Within r²SCAN with half a core hole, an O atom (neighbours Zn at 1.96 Å (which has 5 O), In at 2.12 Å (6 O), In at 2.17 Å (6 O), In at 2.42 Å (6 O)) in amorphous indium zinc oxide with an atomic In:Zn ratio of 2:1 (defect-free, quenched sample 8, 1 eV broadening, energy scale calibrated to ZnO's measured peak) (remark: not checked against measurements; a learned potential made the glass) is found to have an O K-edge absorption cross section at the 1st of 4 peaks of 1.03 Mb, a maximum cross-section σ_max of O K-edge absorption peak 2 of 4 of 0.66 Mb, an O K-edge absorption cross section at the 3rd of 4 peaks of 1.11 Mb and an O K-edge NEXAFS peak height (absolute cross section, 4th of 4 peaks) of 0.54 Mb.
perovskite BaTiO3 with 1 Y for Ba and 1 Al for Ti in 8 formula units (one quasi-random cell, stress-free) was studied in HSE06 on r²SCAN+rVV10 geometries (remark: not checked against measurements), where its total energy relative to the perovskite end members (0.875 BaTiO3 + 0.125 YAlO3) equals 197.0 meV per formula unit.
Within HSE06 ΔSCF on r²SCAN+rVV10 geometries, a C atom (bonded to H, 2 C and Mg; one of 2 alike) of intact adsorbed MgCp2 on bare anatase-phase TiO2 (101) substrate (coverage 0.86 per nm²) (remark: not checked against measurements; partly dissociated, with a bond stretched by over 18%) is found to have a C 1s XPS chemical shift vs. C bonded to H, 2 C and Mg in gaseous Cp2Mg of -1.15 eV.
One impact of a neutral 50 eV Ar atom on reconstructed clean β-Si3N4(0001) (incident at 55° from the normal, on a line that passes 0.82 Å from N 0.5 Å below the top and 1.53 Å from Si 1.9 Å below the top, slab at 0 K, depths below the host's highest atom, negative above it) was studied in r²SCAN molecular dynamics (remark: one trajectory, not a mean), where its potential energy gain after 115.5 fs equals 26.32 eV, its potential energy gain after 156.8 fs equals 26.13 eV and its potential energy gain after 532 fs equals 10.08 eV.
the (22-43)[1-100] symmetric tilt grain boundary in hcp Zr was studied in DFT (r2SCAN) (remark: not checked against measurements; r2SCAN puts another bulk phase lower; may depend on the cell's size; the boundary is a wide layer), where its work of separation relative to the crystal's relaxed free surfaces equals 3.10 J/m².
the equilibrium [Ge(OH)5]⁻ + C4H6O5 ⇌ [Ge(C4H4O5)(OH)3]⁻ + 2 H2O in aqueous solution (ligand, in any protonation state: L-malate) was studied in PBE0-D3(BJ)/SMD//B3LYP-D4 with no outer waters (remark: not checked against measurements, and ωB97M-V/SMD's mean absolute error on binding constants is 9.3 log units), where its common logarithm of the reaction equilibrium constant at 25 °C equals 12.9.
An O atom (neighbours Ga at 1.84 Å (which has 4 O), Ga at 1.86 Å (4 O), Ga at 1.98 Å (3 O); 2.16 Å from the defect) at an O vacancy (charge 0; the missing O was bonded to 3 Ga; nearest metals Ga at 1.4 Å, Ga at 1.6 Å, Ga at 2.3 Å, Ga at 3.1 Å and Ga at 3.6 Å) in am-Ga2O3 was studied in LAK with a full core hole on r²SCAN geometries (remark: such values missed their lab check; a learned potential made the glass), where its chemical shift of the O K absorption edge onset vs. the same atom with the defect absent equals -0.31 eV and its E_centroid(with defect) − E_centroid(without defect) for the same atom's O K-edge absorption equals -0.22 eV.
Within DFT (r2SCAN), a near-interface Ga dangling bond with three As back-bonds at Al2O3/In0.5Ga0.5As(110) (1.2 Å into the In0.5Ga0.5As from interface 1, the upper (110) face of In0.5Ga0.5As against Al2O3, total charge 0, reaction: Ga-H + H2O → Ga-OH + H2) (remark: one path at one site in one model; the products have a lower arrangement; not checked against measurements) is found to have a reverse activation energy of 0.85 eV and a reaction energy of -0.04 eV.
Within HSE06 on r²SCAN geometries, a Ga atom (bonded to 4 O; 3.82 Å from the defect) at an O vacancy (charge 0; the missing O was bonded to 2 In and 2 Ga; nearest metals In at 1.9 Å, Ga at 1.9 Å, Ga at 2.4 Å, In at 2.4 Å and In at 3.6 Å) in amorphous In-Ga-Zn-O (In:Ga:Zn = 2:3:1) (remark: such values missed their lab check; a learned potential made the glass) is found to have a ⁷¹Ga C_Q of -12.7 MHz.
Within PBEsol at r²SCAN's lattice, the Cl_S-H_i associate in sphalerite (ZnS) (charge 0, C2v symmetry) is found to have a H–Zn separation averaged over 2 neighbours of the defect's hydrogen atom (64-site supercell, single-k-point sampling) of 1.710 Å and a Cl–Zn separation averaged over 2 neighbours of the defect's chlorine atom (64-site supercell, single-k-point sampling) of 2.351 Å.
gaseous GeH3(hmds)⁻ (doublet, anion of: (bis(trimethylsilyl)amino)germane) was studied in ωB97X-D3(BJ) (remark: the ion is at best metastable), where its shortest center-to-ligand Ge-H distance equals 1.563 Å, its longest Ge–H distance from the central atom to a ligand equals 1.658 Å, its Ge-N internuclear distance equals 2.221 Å, its H-Ge-H bond angle (min.) equals 98 degrees, its max. bond angle H-Ge-H equals 104 degrees and its narrowest H–Ge–N angle equals 94 degrees.
interstitial H near the interface of amorphous Al2O3 on SnO(001) (4.9 Å into the amorphous Al2O3 from interface 2, bonded to 1 O at charge +1, bonded to 2 Al at charge -1) was studied in r²SCAN+rVV10 (remark: one site in one model; shallow levels aren't counted), where its q (E_VBM ≤ E_F ≤ E_CBM, SnO) equals 1 e.